Q: What does r²SCAN give for a nitrogen-for-oxygen substitution (N_O) (site 1 of 2) in NaLa2TaO6 (R3) (1-in-24 replacement)?
A: The net spin moment of the cell is 1 μB and the largest spin moment on one atom is 0.537 μB.